Computed values

Zn4In5RhV2O18 [C2/m]
functional: HSE
wavenumber of the most intense Raman band calculated with HSE06: 869 cm⁻¹
total Raman dS/dΩ (HSE06, non-LO modes with ω > 50 cm⁻¹): 957.7 10⁻⁹ per cm and steradian

Ti2OBr6 [Pa-3]
functional: HSE06+D3
remark: relaxed again to an a axis 12% shorter than its try's
wavenumber of the most intense Raman band calculated with HSE06: 79 cm⁻¹
Raman scattering efficiency of the strongest peak above 50 cm⁻¹ (HSE06): 569.0 10⁻⁹ per cm and steradian
total Raman dS/dΩ (HSE06, non-LO modes with ω > 50 cm⁻¹): 1441.3 10⁻⁹ per cm and steradian
HSE06 area fraction of the strongest peak in the Raman spectrum: 39 %
ω_max(Γ) in HSE06 without LO-TO splitting: 839 cm⁻¹

InSiTe3 [No. 148]
functional: HSE06+D3
wavenumber of the most intense Raman band calculated with HSE06: 123 cm⁻¹
Raman scattering efficiency of the strongest peak above 50 cm⁻¹ (HSE06): 36612.0 10⁻⁹ per cm and steradian
total Raman dS/dΩ (HSE06, non-LO modes with ω > 50 cm⁻¹): 46038.8 10⁻⁹ per cm and steradian
HSE06 area fraction of the strongest peak in the Raman spectrum: 80 %
ω_max(Γ) in HSE06 without LO-TO splitting: 506 cm⁻¹